Computed values

formula	method	remark	Eth (thermochemical, 0 K) [eV]
gas-phase dissociative electron attachment e⁻ + SiMe2(iPr) → SiMe(iPr) + CH3⁻	CCSD(T)//ωB97X-D3(BJ)	not checked against measurements	2.62
gas-phase dissociative ionization e⁻ + PCl2(OiPr) → PCl(OiPr) + Cl⁺ + 2 e⁻	PBE0-D3(BJ)//ωB97X-D3(BJ)	not checked against measurements	16.51
gas-phase dissociative ionization e⁻ + MnMe(CO) → MnMe⁺ + CO + 2 e⁻	CCSD(T)//ωB97X-D3(BJ)	not checked against measurements; spin-contaminated; a structure keeps a stray imaginary mode	7.19
the gas-phase ion-pair formation e⁻ + NbO(OMe)2 → Nb(OMe)2⁺ + O⁻ + e⁻	r²SCAN-D4//ωB97X-D3(BJ)	not checked against measurements	12.78
the gas-phase dissociative electron attachment e⁻ + GaMe2(SH) → GaMe2 + SH⁻	B2GP-PLYP-D3(BJ)//ωB97X-D3(BJ)	not checked against measurements	1.63
gas-phase dissociative ionization e⁻ + BH2(OSiMe3) → BH2⁺ + OSiMe3 + 2 e⁻	r²SCAN-D4//ωB97X-D3(BJ)	not checked against measurements	14.78
Se⁻ + S channel of DEA to gaseous SeS	ωB97M-V//ωB97X-D3(BJ)	not checked against measurements	1.77
gas-phase dissociative ionization e⁻ + BH(NEtMe) → B(NEtMe)⁺ + H + 2 e⁻	PBE0-D3(BJ)//ωB97X-D3(BJ)	not checked against measurements	10.85